Simulation summary

[r²SCAN+rVV10] TaNb4Te3S in Cm: formation energy = -0.53 eV per atom
[PBE] Nb-Os compound NbOs in #221: magnetic moment = 0.00 μB per atom
[r²SCAN] yttrium magnesium niobium boride (Y2Mg2Nb3B12) in #160: density = 5.17 g/cm³, energy above competing phases = 79 meV/atom, cohesive energy = 6.14 eV/atom, states at Fermi level = 0.19 per eV per atom
[PBE] Co-Be compound CoBe2 in #139, (001)-oriented surface, spin-restricted: surface energy = 1.45 J/m²
[TASK] yttrium orthoaluminate in #167: computed excess of the least direct gap over the band gap in TASK = 0.04 eV
[r²SCAN] Ba-Cu-Al compound BaCu4Al in #65: magnetic moment = 0.00 μB per atom
[DD-r²SCANH with spin-orbit coupling] cesium lithium fluoride (CsLi3F4) in #190: excess of the least direct gap over the band gap by DD-r2SCANH = 0.19 eV
[r²SCAN+rVV10] lead hafnium fluoride (PbHfF8) in #38: formation energy = -3.08 eV per atom
[r²SCAN with independent particles and HSE06's gap, at long wavelengths] CsAlSiO4 in #159, gap: HSE06, wavelength: 589, thickness: 500: long-wave refractive index by independent particles = 1.58, long-wave birefringence by independent particles = 0.010; vs experimental value: CsAlSiO4 (phase not stated): refractive index 1.574 (at 589 nm)
[r²SCAN] beryllium rhodium oxide (BeRh2O4) in #227, (211)-oriented surface: ionization energy = 5.79 eV
[VASP (PBE+U)] Pt(100)|MgO|NiO|MgO at −1.2% strain: work function = 3.71 eV, ordering energy = 79.4 meV, film's stress = -21.6 N/m, work of separation = 0.695 J/m²
[r²SCAN+rVV10] BaCdOSe in #186: formation energy = -1.90 eV per atom
[PBE] HO–Si(O)–S–Si(O)(O)–NH2 dimer on a +0.5% strained surface: strain and crowding energy = 1.25 eV per dimer, ionisation energy = 4.72 eV
[band-to-band tunnelling in the simulated diode, from HSE06-matched PBE bands] 0.5-µm-thick AlIn3As4 layer doped at 1 × 10¹⁵ cm⁻³: log10 of the tunnelling current at breakdown = -1.81 A/cm²
[r²SCAN+rVV10] hafnium tin sulfide (HfSn2S6) in #164: volume = 22.8 Å³ per atom
[HSE06 multiphonon and radiative capture in SRH statistics] 250 nm layer of Ga18In18N36 (doping concentration 1E18/cm³) with calcium impurities: log10 of the SRH lifetime = -8.60 s
[r²SCAN] Co-Cu-Ga compound Co2CuGa4 in #166: density = 8.34 g/cm³, cohesive energy = 3.65 eV/atom, states at Fermi level = 0.43 per eV per atom
[r²SCAN+rVV10] LaB2C2 in #127: magnetic moment = 0.00 μB per atom
[PBEsol] calcium platinum aluminum silicide (CaPtAl4Si2) in #164: magnetic moment = 0.00 μB per atom
[PBE] (100) CsCl-type HfRu surface: work function = 3.41 eV
[Golden-rule ionisation rates on PBE orbitals with energies corrected to HSE06] 20 µm of 3C-BN, doped to 2.5e15 cm⁻³: holes' ionisation threshold = 7.93 eV
[DD-RSH-CAM] K4Ca(CN2)3 in #229: computed band gap = 6.49 eV
[r²SCAN] thallium strontium tantalum oxide (Tl2SrTa2O7) in #139: formation energy = -2.66 eV per atom
[r²SCAN+rVV10] KNaPo2 in #194: formation energy = -0.73 eV per atom
[r²SCAN+rVV10] Th2TlC2Te2 in #12: density = 8.65 g/cm³, energy above competing phases = 30 meV/atom, cohesive energy = 5.90 eV/atom, states at Fermi level = 0.22 per eV per atom
[our DFT code (r²SCAN)] crystal of CuAlO2 grown at anion share 0.85, copper share 1 and a temperature of 1080 °C, with magnesium doping of 10^19.85 per cm³ (remark: in holes, at the solubility limit): log10 of the doping limit per cm³ = 20.67
[r²SCAN+rVV10] lutetium palladium germanide (LuPd2Ge2) in #139, (103)-oriented surface: surface energy = 1.21 J/m²
[r²SCAN] Si: silicon with 3 O and 1 H added, in charge state +1, structure bd7bb4: energy from the start = -0.46 eV
[HSE06] zinc tin antimonide in #122: computed least direct gap = 0.58 eV; vs experimental value: band gap 0.4 eV (chalcopyrite)
[r²SCAN] gadolinium neptunium oxide (GdNpO4) in #123: elongation of the equilibrium shape = 1.01, flatness of the equilibrium shape = 1, share of the equilibrium shape on its main form of face = 100 %, mean surface energy of the equilibrium shape = 0.82 J/m², formation energy of a 5 nm particle = -3.463 eV per atom, sphericity of the equilibrium shape = 0.85
[r²SCAN] zirconium nitride fluoride in #43: shear modulus = 76.7 GPa, Young's modulus = 199 GPa
[HSE06] ScAlCO in #166: computed least direct gap = 2.42 eV